Simulation summary

low-density non-crystalline InGaZnO4 (mass density 5.24 g/cm³), Ga atom (bonded to 5 O; 3.09 Å from the defect) at an O vacancy holding one H (charge -1; as H on metal; the missing O was bonded to 2 In and 1 Zn; nearest metals In at 1.6 Å, In at 1.8 Å, Zn at 2.2 Å, Zn at 2.6 Å and In at 3.4 Å) | HSE06 on r2SCAN geometries (remark: such values missed their lab check; a learned potential made the glass; metals trap two of the electrons, and in HSE06 such forms are almost never as stable as charge +1) | quadrupole coupling C_Q of ⁷¹Ga: 12.8 MHz